We ran DSH on orthorhombic Pb4S3Se (#65) and found that its calculated largest eigenvalue gap in the neighborhood of the Fermi level is 0.591 eV and its calculated E_LUMO − E_HOMO is 0.591 eV. When an Ir substitutional on Pt (next to 1 Al, 7 Ni and 4 Pt) in monoclinic Pt6Ni5Al (#12) (8.33% Ir) is calculated with DFT-r2SCAN, the DOS within ~0.4 eV of EF is 0.888 states/eV per atom, the spin polarization near the Fermi level is -52.49 %, the net μ_spin per cell is 12.43 μ_B and the max. atomic spin moment ms is 0.976 μ_B. When the (100) surface of TiNb2Ga2 (P4/mbm) (13.6 Å film) is calculated with r²SCAN+SOC (remark: doubtful: it includes the strain energy of another functional's geometry), the surface energy is 2.64 J m-2. When Li2RaSiS4 (I-42m) is calculated with DFT-r2SCAN, the lattice constant a is 6.649 angstrom and the c is 8.285 angstrom.